Compound; Symmetry; Theory; Remark; ΔH_f [eV atom⁻¹]
BaLa₂Zr; P6̄m2; TPSS; doubtful: it includes the strain energy of another functional's geometry; 0.26
ZrWS2; Pmm2; PET-MAD-S 1.6 (machine-learned potential); -; -0.87